DFT results

Crystal & Space group & Method & Average As-site bond length (2 nearest neighbors) [Å] \\
\hline
As3 Li2 & C2/m & PBE+D3(BJ) & 2.436 \\